Computed values

According to SCAN, an isolated sheet of WSSe has a calculated Eg^dir of 1.775 eV.

According to GGA-PBEsol, Ta₄TiCrFe₂ (P4/mmm) has a mean atomic volume of 15 A^3/atom.

At the PET-OMAD-S (machine-learned potential) level, NbPdSi (Pnma) ((010)-plane biaxial strain: +1.2%) shows a mean atomic volume of 15 A^3/atom.

At the ωB97X level, SrV₂MoO₈ (C2/m) ((010)-plane biaxial strain: -2.25%) shows a total magnetic moment per atom of 0.2 μ_B/atom.

At the GGA-PBEsol level, MnCo₇ (Fm-3m) shows a mean atomic volume of 10 A^3/atom.

According to SCAN, a sheet of MoSSe has a calculated Eg^dir of 1.662 eV.

According to PET-OMat-S (machine-learned potential), NiCoSn₄ (I422) has an elastic modulus C44 of 31.37 GPa, a VRH Poisson's ratio of 0.294, a polycrystalline longitudinal sound velocity of 4.128 km/s, an aggregate shear-wave velocity VS of 2.231 km/s and a θD from elastic constants of 278.3 K.

At the GGA-PBEsol level, KLi₂IrH₆ (P-3m1) shows a calculated band-gap energy of 2.7 eV.

At the GFN1-xTB (tight binding) level, Pb3CdSe4 (P4/mmm) (+2% biaxial strain in the (100) plane) shows a mean atomic volume of 26 A^3/atom.

At the r²SCAN level, Ca4N2ClI (R-3m) shows an electron effective mass of 0.57 m_0.

According to PBEsol+DMFT, BeMn3Te4 (P-4m2) (+2.25% uniaxial strain along [110], other dimensions held) has a largest long-lived d-shell local moment in the paramagnetic state of 4.809 μ_B and a max. instantaneous d moment of 4.829 μ_B.

At the r²SCAN level, Au (+1.2% axial strain in the [110] direction) shows a ρ of 18.64 g/cc and a longest Au–X distance (X = first-shell neighbor) of 2.953 Å. Experimentally, unstrained Au (Fm-3m) has a density of 19280 kg/m³ (bulk).